Calculated properties

NaCe<sub>3</sub>S<sub>6</sub> (space group Cmc2<sub>1</sub>, orthorhombic)
functional: r2SCAN shifted to the HSE06 gap
calculated optical absorption onset relative to E<sub>g</sub>: 0.01 eV
direct absorption edge (α = 10 μm⁻¹): 0.57 eV
direct optical absorption coefficient α at λ = 589 nm: 32 per μm
ideal solar cell efficiency η (thickness L = 0.5 μm, direct absorption): 12.7 %